Compound; Symmetry; Method; Calculated band gap [eV]
TaZrInAl; P4mm; HSE06; 0.0
Cd1 Zr3; Pm-3n, No. 223; HSE12; 0.0